| Formula | Symmetry | System | Method | Remark | Energy relative to the P-6m2 order with 38% unlike pairs [meV/atom] |
|---|---|---|---|---|---|
| ordered Hf0.375Zr0.625N | P3m1 | - | optB88-vdW | doubtful: it includes the strain energy of another functional's geometry | 0.722 |
| Ca3SSe2 | P-6m2 | P-6m2 order with 19% unlike pairs | PET-MAD-S 1.6+D3(BJ) (machine-learned potential) | - | -8.544 |